With DFT (PBEsol), we obtain for H_i^0 in aluminum nitride (F-43m) (32-atom supercell) (remark: doubtful) a net spin moment of the cell of 0.216 μB and a largest spin moment on one atom of 0.002 μB.
With r2SCAN+D3(BJ), we obtain for Al substituting for Hf (site 1 of 2) in HfSeS (P3m1) (1 in 8) (remark: doubtful) a net spin moment of the cell of 0.210 μB and a largest spin moment on one atom of 0.013 μB.
Calculations on Al substituting for Si in GeSi2O6 (C2) (12.5% Al) with r2SCAN meta-GGA yield a net spin moment of the cell of 1 μB and a largest spin moment on one atom of 0.192 μB.
Calculations on H_i^0 in boron nitride (Fmm2) (24-atom supercell at +0.75% (010) epitaxial strain) with rev-vdW-DF2 (remark: doubtful: the moment doesn't fit the electron count, so bands are partly filled on this k-mesh) yield a net spin moment of the cell of 0.594 μB and a largest spin moment on one atom of 0.045 μB.
Calculations on Vac_H^0 (site 1 of 2) in α-LiH2N (32-atom supercell) with DFT (PBEsol) yield a net spin moment of the cell of 1 μB.
Calculations on Bi substituting for Si (site 1 of 2) in HfZrSi2O8 (I-4m2) (1 in 6) with DFT (PBEsol) yield a net spin moment of the cell of 1 μB and a largest spin moment on one atom of 0.252 μB.
With DFT (PBEsol), we obtain for Vac_N^0 (site 1 of 5) in Al2B3N5 (Cm) (30-atom supercell) (remark: doubtful) a net spin moment of the cell of 0.395 μB and a largest spin moment on one atom of 0.054 μB.
With DFT (PBE), we obtain for a neutral Cl vacancy (4-fold site) in Na2MnCl4 (Pbam) (28-atom cell) a net spin moment of the cell of 19 μB and a largest spin moment on one atom of 4.558 μB.